{"compound": "orthorhombic Ba3P4(110) grown on hexagonal indium nitride (11-20)", "method": "r2SCAN+rVV10 with HSE06 band edges", "valence offset (film less substrate) [eV]": 0.930, "conduction offset (film less substrate) [eV]": 1.32}